First-principles data

The (001) surface of Pr2Dy3Si4 (P21/c) was studied in r²SCAN, where its surface energy γ equals 1.1 J/m2.
In experiments on ZnTe (F-43m), the surface energy is 0.56 J/m² ((110) face, fracture energy, fracture experiments). Within r²SCAN, a (10-10)-oriented hexagonal ZnTe surface (P63mc) is found to have a surface energy γ of 0.3 J/m2.
Within r2SCAN+rVV10, a (331)-oriented ordered In0.875Al0.125P surface (F-43m) (remark: may be polar) is found to have a surface energy γ of 1.1 J/m2.
Within r2SCAN+D4, the (001) surface of Hf2NbTe2 (I4/mmm) is found to have a surface energy γ of 0.2 J/m2.
Within r²SCAN, a (110)-oriented Nb3AuZn surface (P213) is found to have a surface energy γ of 2.0 J/m2.
Within r²SCAN, the (170) surface of SmMnSi2 (Cmcm) is found to have a surface energy γ of 1.4 J/m2.
a (100)-oriented double perovskite Ba2LuOsO6 surface was studied in r²SCAN (remark: may be polar), where its surface energy γ equals 1.3 J/m2.
a (112)-oriented LiMgAg3 surface (P21/m) was studied in r²SCAN, where its surface energy γ equals 0.9 J/m2.
Within r²SCAN, a (01-18)-oriented Zr4BN3 surface (R-3m) is found to have a surface energy γ of 1.5 J/m2.
The (12-38) surface of Sc3MgAu4 (R-3m) was studied in r²SCAN, where its surface energy γ equals 1.3 J/m2.
a (112)-oriented YCu2Ge2 surface (I4/mmm) was studied in r2SCAN+rVV10, where its surface energy γ equals 1.5 J/m2.
a (11-1)-oriented Hg2SiF5 surface (Cm) was studied in r2SCAN+rVV10, where its surface energy γ equals 0.3 J/m2.
a (0001)-oriented LiSiB surface (P63mc) was studied in r2SCAN+rVV10 (remark: may be polar), where its surface energy γ equals 1.8 J/m2.
a (0001)-oriented Sr2Ga2I surface (P63/mmc) was studied in r2SCAN+rVV10, where its surface energy γ equals 0.5 J/m2.
a (110)-oriented MnFeAl4 surface (P4/mmm) was studied in r²SCAN, where its surface energy γ equals 1.5 J/m2.
a (100)-oriented CaMgF4 surface (Cmc21) was studied in r2SCAN+rVV10, where its surface energy γ equals 0.9 J/m2.
Within r²SCAN, a (0001)-oriented Ti5Sn2C3 surface (R-3m) is found to have a surface energy γ of 2.0 J/m2.
a (001)-oriented As2S5 surface (P21/c) was studied in r2SCAN+rVV10, where its surface energy γ equals 0.2 J/m2.
The (101) surface of LiCaP (Pnma) was studied in r2SCAN+U, where its surface energy γ equals 1.0 J/m2.
Within r²SCAN, a (105)-oriented Mg4Ag3 surface (I4/mmm) is found to have a surface energy γ of 1.0 J/m2.
Within r2SCAN+rVV10, a (111)-oriented Cs2NaBiBr6 surface (Fm-3m) is found to have a surface energy γ of 0.2 J/m2.
a (001)-oriented NaIrIn5 surface (P4/mmm) was studied in r²SCAN, where its surface energy γ equals 0.5 J/m2.
The (001) surface of CuGa3P2Se2 (P-4m2) was studied in r²SCAN, where its surface energy γ equals 0.4 J/m2.
a (11-23)-oriented hexagonal Laves phase MgIr2 surface was studied in r²SCAN, where its surface energy γ equals 2.1 J/m2.